DFT results

crystal & case & theory & remark & result \\
\hline
bare Mo(110) & reaction MoCl5 → MoCl4* + Cl* at a full inhibitor layer of acetylacetone (enol) (bound by Hacac → C5H7O2* + ½ H2; 3.3 per nm²), less one molecule per cell,, 1.54 nm² cell & r2SCAN+rVV10 & an unconfirmed saddle & Bader charge of the reacting Cl atom at the transition state -0.62 e \\
bare Ru(0001) & reaction Cl* + H* → HCl (ligand's removal by adsorbed hydrogen; following HCl → Cl* + H*), 1.01 nm² cell & r2SCAN+rVV10 & - & Bader charge of the reacting Cl atom at the transition state -0.32 e; Bader charge of the reacting H atom at the transition state 0.30 e \\
Cu(111) + 1.1 Cl nm⁻² (terrace) & etch step *Cu + *Cl → CuCl(g) (the Cu is an adatom, and takes Cl from the terrace), 0.88 nm² cell & r2SCAN+rVV10 & - & Bader charge of the reacting Cl atom at the transition state -0.58 e \\
Au(111) + 0.9 Cl nm⁻² (terrace) & etch step *Au + *Cl → AuCl(g) (the Au is an adatom, and takes Cl from the terrace), 1.16 nm² cell & r2SCAN+rVV10 & - & Bader charge of the reacting Cl atom at the transition state -0.46 e \\